{"formula": "V₅Se₄", "sg": "I4/m", "case": "(1 0 1) slab, thickness t = 6.2 Å", "xc": "MACE-MPA-0 (machine-learned potential)", "surface energy per unit area [J/m²]": 0.97}
{"formula": "NaAlI4", "sg": "I-4", "case": "(100) surface, 10.7 Å film", "xc": "DFT-LDA", "remark": "doubtful: it includes the strain energy of another functional's geometry", "surface energy per unit area [J/m²]": 0.05}
{"formula": "Ca2AlNbO6", "sg": "P21/c", "case": "(010) surface, 5.4 Å film", "xc": "HSE", "surface energy per unit area [J/m²]": 1.14}
{"formula": "TiRhPtZn", "sg": "I-4m2", "case": "(1 0 0) slab, thickness t = 10.0 Å", "xc": "AM05", "remark": "doubtful: it includes the strain energy of another functional's geometry", "surface energy per unit area [J/m²]": 2.60}
{"formula": "Ir4Ni", "sg": "I4/m", "case": "(100) surface, 8.9 Å film", "xc": "PET-OMat-S (machine-learned potential)", "surface energy per unit area [J/m²]": 3.12}
{"formula": "SrB6", "sg": "Pm-3m", "case": "(110) surface, 11.8 Å film", "xc": "PET-MAD-S 1.6+D3(BJ) (machine-learned potential)", "surface energy per unit area [J/m²]": 3.50}
{"formula": "IrPd3", "sg": "I4/mmm", "case": "(100) surface, 7.8 Å film", "xc": "vdW-DF-cx", "remark": "doubtful: it includes the strain energy of another functional's geometry", "surface energy per unit area [J/m²]": 2.40}
{"formula": "WAgCu", "sg": "I4mm", "case": "(100) surface, 10.9 Å film", "xc": "r²SCAN", "surface energy per unit area [J/m²]": 1.97}